Calculated properties

Calculations on CoGaO3 (C2/m) (temperature: 300) with HSE06 yield a lattice thermal cond. κ_latt ∥ c (T = 300 K, HSE06, Boltzmann eq.) of 37.28 W m⁻¹ K⁻¹.
Calculations on monoclinic Sr4Si4C3 (#4) (temperature: 300) with HSE06 yield a lattice thermal cond. κ_latt ∥ c (T = 300 K, HSE06, Boltzmann eq.) of 0.59 W m⁻¹ K⁻¹.
Calculations on monoclinic Re2CrMgLi2B6P12 (#8) (temperature: 300) with HSE06 yield a lattice thermal cond. κ_latt ∥ c (T = 300 K, HSE06, Boltzmann eq.) of 2.85 W m⁻¹ K⁻¹.
Calculations on GeSiO4 (I-4) (temperature: 300) with HSE06 yield a lattice thermal cond. κ_latt ∥ c (T = 300 K, HSE06, Boltzmann eq.) of 8.37 W m⁻¹ K⁻¹.
Calculations on tetragonal AlBe2CuS4 (#82) (temperature: 300) with HSE06 yield a lattice thermal cond. κ_latt ∥ c (T = 300 K, HSE06, Boltzmann eq.) of 14.85 W m⁻¹ K⁻¹.
Calculations on tetragonal Zn2SeS (#115) (temperature: 300) with HSE06 yield a lattice thermal cond. κ_latt ∥ c (T = 300 K, HSE06, Boltzmann eq.) of 16.53 W m⁻¹ K⁻¹ and a HSE06 isotope effect P = κ_pure/κ_nat − 1 on the lattice thermal conductivity at 300 K of 5.0 %.
Calculations on IrPS (P213) (temperature: 300) with HSE06 yield a lattice thermal cond. κ_latt ∥ c (T = 300 K, HSE06, Boltzmann eq.) of 69.74 W m⁻¹ K⁻¹.
Calculations on AlSb (temperature: 300) with HSE06 yield a lattice thermal cond. κ_latt ∥ c (T = 300 K, HSE06, Boltzmann eq.) of 60.69 W m⁻¹ K⁻¹. When it is measured, the thermal conductivity is 0.56 W/(cm K) (zincblende, polycrystal, 300 K, large grain).
Calculations on GeS2 (P42/nmc) (temperature: 300) with HSE06+D3 yield a lattice thermal cond. κ_latt ∥ c (T = 300 K, HSE06, Boltzmann eq.) of 1.53 W m⁻¹ K⁻¹.
With HSE06, we obtain for orthorhombic Bi2CaBa2 (#62) (temperature: 300) a lattice thermal cond. κ_latt ∥ c (T = 300 K, HSE06, Boltzmann eq.) of 0.35 W m⁻¹ K⁻¹.
Calculations on Be3V2O8 (C2) (temperature: 300) with HSE06 yield a lattice thermal cond. κ_latt ∥ c (T = 300 K, HSE06, Boltzmann eq.) of 20.48 W m⁻¹ K⁻¹.
With HSE06, we obtain for α-Zn3P2O8 (#15) (temperature: 300) a lattice thermal cond. κ_latt ∥ c (T = 300 K, HSE06, Boltzmann eq.) of 2.83 W m⁻¹ K⁻¹.
Calculations on rhombohedral Sc2PdB3C3Bi (#146) (temperature: 300) with HSE06 yield a lattice thermal cond. κ_latt ∥ c (T = 300 K, HSE06, Boltzmann eq.) of 3.30 W m⁻¹ K⁻¹.
Calculations on monoclinic Ga2Pd2O7 (#12) (temperature: 300) with HSE06 yield a lattice thermal cond. κ_latt ∥ c (T = 300 K, HSE06, Boltzmann eq.) of 16.21 W m⁻¹ K⁻¹.
With HSE06, we obtain for orthorhombic Ti2GeO6 (#60) (temperature: 300) a lattice thermal cond. κ_latt ∥ c (T = 300 K, HSE06, Boltzmann eq.) of 8.24 W m⁻¹ K⁻¹.
With HSE06, we obtain for K4Tl4Al6Si6O24ClF (P23) (temperature: 300) a lattice thermal cond. κ_latt ∥ c (T = 300 K, HSE06, Boltzmann eq.) of 1.23 W m⁻¹ K⁻¹.
Calculations on LiBO2 (I-42d) (temperature: 300, grain: 20) with HSE06 yield a lattice thermal cond. κ_latt ∥ c (T = 300 K, HSE06, Boltzmann eq.) of 38.21 W m⁻¹ K⁻¹.
Calculations on K2ZnV2O7 (P-421m) (temperature: 300) with HSE06 yield a lattice thermal cond. κ_latt ∥ c (T = 300 K, HSE06, Boltzmann eq.) of 0.59 W m⁻¹ K⁻¹.
With HSE06, we obtain for SrSnIr2O6 (C2/m) (temperature: 300) a lattice thermal cond. κ_latt ∥ c (T = 300 K, HSE06, Boltzmann eq.) of 3.92 W m⁻¹ K⁻¹.
Calculations on rhombohedral AlGaO3 (#161) (temperature: 300, grain: 20) with HSE06 yield a lattice thermal cond. κ_latt ∥ c (T = 300 K, HSE06, Boltzmann eq.) of 18.72 W m⁻¹ K⁻¹.
Calculations on monoclinic SnAu2ZnS4 (#12) (temperature: 300) with HSE06 yield a lattice thermal cond. κ_latt ∥ c (T = 300 K, HSE06, Boltzmann eq.) of 1.78 W m⁻¹ K⁻¹.
With HSE06, we obtain for monoclinic Pt2GeP2S (#7) (temperature: 300) a lattice thermal cond. κ_latt ∥ c (T = 300 K, HSE06, Boltzmann eq.) of 46.42 W m⁻¹ K⁻¹.
With HSE06, we obtain for hexagonal Nb3HoO6 (#182) (temperature: 300) a lattice thermal cond. κ_latt ∥ c (T = 300 K, HSE06, Boltzmann eq.) of 10.90 W m⁻¹ K⁻¹.